Calculated properties

N (C2/m) | r²SCAN+D3(BJ) | electron effective mass m*: 1.91 m_0
AgPd2Zn (No. 123), started as P4/mmm | rMS-RPBEl | mean atomic volume: 15.0 Å3/atom
Ti4Ag3Au5 (No. 107) | PBEsol (remark: doubtful: the average over energy may be far from the value at the Fermi level itself, and can even change the other way) | DOS within ~0.4 eV of EF: 0.430 states/eV per atom
CrPd2 (No. 69) | SevenNet-0 (machine-learned potential) | mean atomic volume: 14.1 Å3/atom
Na2ScInCl6 (R3), +1.5% uniaxial strain along [1-100] | MACE-MPA-0 (machine-learned potential) | mean atomic volume: 28.6 Å3/atom
Zr5CrN6 (No. 12) | PBEsol+DMFT (remark: not the ground state) | max. long-lived d moment (PM state): 2.523 μB | max. instantaneous d moment: 2.804 μB
AlB6As7 (R3) | PET-OMat-S (machine-learned potential) (remark: without LO-TO splitting) | highest-frequency Γ mode without LO–TO splitting: 655 1/cm
Ca2Sb2O7 (No. 4) | r²SCAN+D3(BJ)-ATM | enthalpy of formation: -2.30 eV atom⁻¹